DFT results

Within r2SCAN, an O atom (bonded to 2 In, 1 Ga and 1 Zn; 3.79 Å from the defect) at interstitial H (charge -1; as a hydroxyl; nearest metals Ga at 2.4 Å, In at 2.5 Å, In at 2.8 Å, In at 3.2 Å and Zn at 3.3 Å) in non-crystalline InGaZnO$_4$ formed by cooling at 3 kelvin per picosecond (remark: such values missed their lab check; a learned potential made the glass; it may ionize in a larger cell; metals trap two of the electrons, and in HSE06 such forms are almost never as stable as charge +1; includes a lasting rearrangement of the glass) is found to have a quadrupole coupling C_Q of ¹⁷O of -3.47 MHz and a field-gradient asymmetry η of 0.57.
rutile TiO$_2$ ((110) film clamped to the lattice of MoO2, space group Imma, the ideal rutile cell's axes a ≤ b) was studied in PBEsol (remark: the same calculation in r2SCAN+rVV10 missed its lab check; r2SCAN+rVV10 missed a lab check of how strain shifts anatase's soft mode; undoped rutile TiO2 comes out much too soft), where its soft-mode frequency along a equals 169 cm-1, its soft-mode frequency along b equals 169 cm-1, its soft-mode frequency along c equals 139 cm-1, its soft-mode share of the ionic permittivity along a equals 0.65, its soft-mode share of the ionic permittivity along b equals 0.65 and its soft-mode share of the ionic permittivity along c equals 0.12.
an isolated pair of neutral Zn and Sn atoms (lowest electronic state found, spin-unrestricted) was studied in scalar-relativistic r2SCAN, where its expectation value of S² (2.2 Å apart) equals 2.01 and its expectation value of S² (2.4 Å apart) equals 2.01.
Within HSE06, a Sr-on-Si substitution (Sr$_{\mathrm{Si}}$) in 4H-SiC in P6$_3$mc, no. 186 (4H, Si(k) site, q = -2) (remark: from a small supercell, whose images affect the defect strongly) is found to have an on-site force constant of Sr (softest direction) of 17.9 eV/Å², an on-site force constant of Sr (intermediate direction) of 17.9 eV/Å² and an on-site force constant of Sr (stiffest direction) of 18.1 eV/Å².
Within HSE06, coplanar F_Se–V_Se defect pair in 2D 2H-WSe$_2$ (free-standing monolayer) (remark: the same atoms are lower as another defect; such values missed their lab check) is found to have a transition level above valence band (+1/0) of 0.77 eV, a transition level below conduction band (+1/0) of 1.30 eV, a transition level relative to the vacuum level (+1/0) of -4.70 eV, a transition level above valence band (0/-1) of 1.67 eV, a transition level below conduction band (0/-1) of 0.41 eV and a transition level relative to the vacuum level (0/-1) of -3.81 eV.
An In atom (neighbours O at 2.04, 2.06, 2.16 and 2.27 Å; H at 1.80 Å; nearest metal Zn at 2.78 Å; 1.8 Å from the defect) at interstitial H (charge -1; as H on metal; nearest metals In at 1.8 Å, Zn at 1.8 Å, In at 3.0 Å, Zn at 3.1 Å and Zn at 3.2 Å) in a-InGaZnO (In:Ga:Zn = 2:1:2) was studied in HSE06 on r2SCAN geometries (remark: such values missed their lab check, which had only other elements; a learned potential made the glass; usually not the lowest form at this charge), where its quadrupole coupling C_Q of ¹¹⁵In equals -194 MHz and its field-gradient asymmetry η equals 0.58.
Within LAK on r2SCAN geometries, an O atom (neighbours Ga at 1.83 Å (which has 3 O), Ga at 1.87 Å (4 O), Zn at 2.04 Å (4 O); 1.96 Å from the defect) at an O vacancy holding one H (charge 0; as H on metal; the missing O was bonded to 2 Ga and 1 Zn; nearest metals Zn at 1.9 Å, Ga at 1.9 Å, Ga at 2.3 Å, Zn at 3.3 Å and Ga at 3.3 Å) in Ga-Zn-O in the amorphous phase (Ga:Zn at. ratio 1:1) (remark: a learned potential made the glass; this form is never the stable one in HSE06) is found to have a net s spin on the atom (in its PAW sphere) of 0.006 electrons and a net p spin on the atom (in its PAW sphere) of 0.080 electrons.
AlN:Lu (25 cat%), layered hexagonal structure with the layers fixed flat (zero external stress, random alloy modelled by one Al$_{36}$Lu$_{12}$N$_{48}$ SQS) was studied in HSE06 on r2SCAN+rVV10 geometries (remark: this method missed its lab check), where its theoretical band gap (counting any defect levels) equals 3.05 eV.
Within r2SCAN+rVV10, Hf(OiPr)4 adsorbed on Si(100)-(2×1), with one H on each dimer atom (coverage 0.42 per nm², intact) (remark: not checked against measurements; counts from the monomer, though the vapour can be largely dimers) is found to have an adsorption energy (negative if bound) of -0.75 eV.
An Ag interstitial defect (Ag$_{\mathrm{i}}$) in monoclinic HfO$_2$ in P2$_1$/c, no. 14 (charge +1, atom: Hf with 7 O at 2.07 to 2.24 Å and 1 Ag at 2.65 Å, 2.6 Å from the defect) was studied in PBEsol ΔSCF on r2SCAN geometries (remark: such values missed their lab check, which had only other elements; the frozen core may make Hf's shifts 10 to 20% too large), where its core-level Hf 4f binding-energy shift (relative to the perfect crystal) equals 0.25 eV.
Within a collision-limit estimate on r2SCAN-D4//PBE0-D3(BJ), the gas-phase reaction Zr(NMe2)3(OtBu) → Zr(NMe2)2(OtBu) + NMe2 (remark: not checked against measurements) is found to have a log10 of an upper bound on the high-pressure rate constant in s⁻¹ (200 °C) of -17.5, a log10 of an upper bound on the high-pressure rate constant in s⁻¹ (300 °C) of -10.9 and a log10 of an upper bound on the high-pressure rate constant in s⁻¹ (400 °C) of -6.4.
the aqueous cleavage of the Si-C bond of Si(CH2SiH3)2F-CH2SiH3 (a cluster model of SiC or SiCO) by water (3 further explicit waters, in pure water, associative path) was studied in r2SCAN-D4/SMD//B3LYP-D4 (remark: this method missed its lab check; in ωB97M-V/SMD it lies below a neighboring minimum, so is no barrier from that side), where its Gibbs energy of the second transition state relative to the separated reactants (H transfer, 25 °C) equals 101.5 kJ/mol.
A Hf atom (bonded to 6 O at 2.02 to 2.19 Å and 1 Mo at 3.65 Å; 2.0 Å from the defect's centre; 3.1 Å into the monoclinic HfO2(010) from the electrode's outer plane) at an O vacancy (1.9 Å into the monoclinic HfO2(010) from the electrode's outer plane) in a stack of Mo(110)/m-HfO$_2$(010)/Mo(110) MIM structure with 5.6 added oxygen atoms per nm² was studied in r2SCAN ΔSCF (remark: atoms' shifts narrowly missed their lab check; one small model of the interface; the shift's zero is unsure by a few tenths of an eV; the frozen core made Hf's shifts 21% too large in test molecules), where its core-level Hf 4f binding-energy shift (relative to the mean line 3 to 5.5 Å from the metal in the monoclinic HfO2(010) without the defect) equals -0.57 eV.
the dissociative attachment process e + Si$_2$HCl$_5$ → Cl + SiHCl$_2$SiCl$_2$⁻ in the gas phase (parent molecule: pentachlorodisilane) was studied in CCSD(T)//ωB97X-D3(BJ) (remark: not checked against measurements), where its thermochemical threshold energy at 0 K equals 1.60 eV.
CH$_3$CH$_2$CH* → CH$_3$CH$_2$C* + H* on the Si-terminated tetragonal MoSi$_2$(112) surface was studied in harmonic transition-state theory on r2SCAN+rVV10//rev-vdW-DF2 (remark: the same calculation in rev-vdW-DF2 missed its lab check on barriers), where its log10 of the forward rate constant in s⁻¹ (200 °C) equals 5.6, its log10 of the forward rate constant in s⁻¹ (300 °C) equals 6.9, its log10 of the forward rate constant in s⁻¹ (400 °C) equals 7.8 and its log10 of the backward rate constant in s⁻¹ (300 °C, per site at unit coverages) equals 2.9.
Within transition-state theory on rev-vdW-DF2//r2SCAN+rVV10, the reaction Ru(tmm)(CO)3 → Ru(tmm)(CO)2* + CO (Ru(tmm)(CO)3 = tricarbonyl(trimethylenemethane)ruthenium) on amorphous SiO2 with 4.1 Si-CH3 per nm² (1.45 nm² cell, gas at 10 Pa) (remark: this method missed its lab check on sticking probabilities; may include the release of crowding strain; one patch of a glass that a learned potential made; the saddle may be that of another motion; the slab may have a lower form) is found to have a Arrhenius activation energy of the reaction from the adsorbed state (250 °C) of 1.83 eV, a log10 of the rate constant of the reaction from the adsorbed state in s⁻¹ (250 °C) of -2.8, a log10 of the reverse rate constant in s⁻¹ (250 °C) of 9.3 and a log10 of the reaction probability per collision (250 °C) of -16.1.
substitutional As at a lattice site 3.9 Å below the stepped Ru(10$\bar{1}$5) surface was studied in rev-vdW-DF2 (remark: this method missed its lab check on pure metals), where its substitution energy (As taken from gaseous AsH3 minus 3/2 H2, Ru returned to solid Ru) equals 0.00 eV.
gaseous MnI(CO) (name: carbonyliodomanganese) was studied in binary-encounter-Bethe (BEB) theory on Hartree-Fock orbitals with an ωB97M-V threshold (remark: not checked against measurements; Hartree-Fock's electronic state may differ from DFT's), where its total electron-impact ionization cross section at 50 eV equals 10.6 Å², its total electron-impact ionization cross section at 70 eV equals 10.9 Å², its total electron-impact ionization cross section at 100 eV equals 10.4 Å², its total electron-impact ionization cross section at 200 eV equals 8.29 Å², its total electron-impact ionization cross section at 500 eV equals 4.97 Å² and its total electron-impact ionization cross section at 1000 eV equals 3.05 Å².
Within PBEsol, a single Rh adatom on Rh(111) under 3% of biaxial tension (remark: not checked against measurements; functionals disagree on its spin) is found to have a hopping diffusion barrier in the easiest direction of 0.342 eV.
Within HSE06, a C-on-Zn substitution (C$_{\mathrm{Zn}}$) in sphalerite ZnTe (using elemental reference phases for the atomic chemical potentials) (remark: not checked against measurements) is found to have a formation energy with Fermi level in mid gap of 6.20 eV, a most stable charge with Fermi level in mid gap of 0.00 e, a formation energy with Fermi level at valence band top (charge +2) of 5.25 eV, a formation energy with Fermi level at valence band top (charge +1) of 5.57 eV, a formation energy with Fermi level at valence band top (charge 0) of 6.20 eV and a formation energy with Fermi level at valence band top (charge -2) of 9.62 eV.
Within r2SCAN+rVV10, one H2O molecule in Sc$_2$O$_3$ (amorphous) (lowest-energy solute site in one amorphous cell, centred 1.94 Å from the nearest atom of the solute-free host, minimum solute–host separation r(H–O) = 1.26 Å) (remark: not checked against measurements; a learned potential made the glass; bonds of the glass change; for the intact gas, which may also react with the glass) is found to have a solution energy (from the free gas, negative if bound) of 0.47 eV and a zero-point correction to the solution energy of 0.08 eV.
Within harmonic transition-state theory on optB88-vdW//rev-vdW-DF2, C$_2$H$_2$_ad → 2 CH_ad on Al/Rh-terminated RhAl(110) (remark: the same calculation in rev-vdW-DF2 missed its lab check on barriers) is found to have a log10 of the forward rate constant in s⁻¹ (200 °C) of -7.6, a log10 of the forward rate constant in s⁻¹ (300 °C) of -4.0, a log10 of the forward rate constant in s⁻¹ (400 °C) of -1.4, a log10 of the backward rate constant in s⁻¹ (300 °C, per site at unit coverages) of 6.4 and a log10 of the reaction probability per collision from the gas (300 °C) of -1.7.
The reaction N-H* + HfCp(NMe2)3 → N-Hf(C5H5)(NMe2)2* + HNMe2 (HfCp(NMe2)3 = (cyclopentadienyl)tris(dimethylamido)hafnium) at a full inhibitor layer of 2,2,6,6-tetramethyl-3,5-heptanedione (enol) (bound by Hthd + NH2* → C11H19O2* + NH3; 1.7 per nm²) on a-Si$_3$N$_4$ with 4.3 NH$_2$/nm² and 4.3 NH/nm² (lateral cell area: 1.16 nm²) was studied in optB88-vdW//r2SCAN+rVV10 (remark: not checked against measurements; from a constrained structure, not a true saddle; its edge-sharing tetrahedra may be unusually reactive; one patch of a glass that a learned potential made; the slab has a lower form), where its transition-state energy (relative to the separated reactants) equals 6.51 eV, its activation barrier (from the adsorbed state) equals 7.53 eV and its shift of the transition-state energy by the inhibitor (inhibited less uninhibited surface, each at its best site) equals 7.13 eV.
A freestanding 0.8 nm (100) film of CuAl$_2$ in I4/mcm, no. 140 (8-atomic-layer slab with two Al-terminated surfaces, each cleaved 1.09 Å above the underlying Al layer, top side carrying an ordered F adlayer of 3.5 × 10¹⁴ atoms/cm²) was studied in RPBE on rescaled r2SCAN geometries (remark: this method missed its lab check on elements' work functions), where its work function (mean of the top and bottom faces) equals 4.91 eV.